Computed values

Task: estimate the r²SCAN result for a recoiling N atom in AlN [P63mc] (wurtzite lattice, 4 Al nearest neighbours, simulation cell of 192 atoms at 0 K, initial velocity at roughly 3° to [10-10] and 59° to the direction towards a bonded neighbour, along a line passing 0.5 Å from the Al atom 3.6 Å in front, a single 15.7 eV recoil event) (remark: not checked against measurements).
Answer: energy stored in the relaxed damage 9.44 eV

Q: What does r²SCAN give for a recoiling Al atom in Al2O3 (corundum structure, PKA coordinated by 6 O, 190-atom supercell, T = 0 K, recoil direction about 3° from [10-10] and 37° from the direction to a bonded neighbor, impact parameter 0.6 Å with the Al atom 2.7 Å ahead, single trajectory at a PKA energy of 88.7 eV) (remark: not checked against measurements)?
A: The energy stored in the relaxed damage is 7.78 eV.

Task: estimate the RPBE on r2SCAN geometries result for a recoiling Si atom in SiGe [F-43m] (one simulation of a primary knock-on atom with 4 bonds to germanium, 0 K cell of 144 atoms, launched with 18.8 eV roughly 3° off [100] and 53° from head-on toward a bonded neighbor, launch line passing 1.8 Å from the germanium atom 4.2 Å ahead) (remark: not checked against measurements).
Answer: energy stored in the relaxed damage 6.62 eV

Q: What does PBEsol on r2SCAN geometries give for a recoiling N atom in Si3N4 (β-Si3N4, site on a C_3 axis, CN = 3 (Si), 182-atom cell, T = 0 K, E_PKA = 17.2 eV, initial velocity ≈3° from antiparallel to one PKA→neighbor bond, 58° from parallel to a PKA→neighbor bond, 92° from c, impact parameter b = 1.2 Å to N at 2.5 Å along the path, one MD run) (remark: not checked against measurements)?
A: The energy stored in the relaxed damage is 7.76 eV.

Q: What does RPBE on r2SCAN geometries give for a recoiling C atom in C [Fd-3m] (one simulation of a primary knock-on atom with 4 bonds to carbon, 0 K cell of 184 atoms, launched with 32.6 eV roughly 3° off [100] and 52° from head-on toward a bonded neighbor, launch line passing 0.2 Å from the carbon atom 3.5 Å ahead) (remark: not checked against measurements; run without spin, though a magnetic state lies lower)?
A: The energy stored in the relaxed damage is 18.24 eV.

Q: What does PBEsol on r2SCAN geometries give for a recoiling C atom in SiC [F-43m] (one 29.7 eV recoil event along [-0.08 -1 -0.75] in a 184-atom cell at 0 K, 4-fold coordinated by Si, launched 33° from the vector to a bonded neighbour, initial line of flight passing 0.5 Å from the C atom 3.0 Å ahead) (remark: not checked against measurements)?
A: The energy stored in the relaxed damage is 5.76 eV.

Task: estimate the r²SCAN result for a recoiling Ge atom in Ge [Fd-3m] (bonded to 4 Ge, 144-atom cell at 0 K, kicked along [-1 -0.48 0.9], 16° from pointing at a bonded neighbour, on a line that passes 0.7 Å from the Ge atom 2.4 Å ahead, one trajectory after a recoil of 13.1 eV) (remark: not checked against measurements).
Answer: energy stored in the relaxed damage 6.19 eV

Q: What does PBEsol on r2SCAN geometries give for a recoiling O atom in HfO2 (monoclinic baddeleyite structure, axes a < b < c, β = 99°, bonded to 3 Hf, 192-atom cell at 0 K, kicked about 3° off the line of one of its bonds, towards that neighbour, 3° from pointing at a bonded neighbour, 68° from the c axis, on a line that passes 0.1 Å from the Hf atom 2.0 Å ahead, one trajectory after a recoil of 35.7 eV) (remark: not checked against measurements)?
A: The energy stored in the relaxed damage is 4.71 eV.

Task: estimate the PBEsol on r2SCAN geometries result for a recoiling As atom in GaAs [F-43m] (one 24.8 eV recoil event along [-0.08 -1 -0.75] in a 144-atom cell at 0 K, 4-fold coordinated by Ga, launched 33° from the vector to a bonded neighbour, initial line of flight passing 0.6 Å from the As atom 4.0 Å ahead) (remark: not checked against measurements).
Answer: energy stored in the relaxed damage 6.86 eV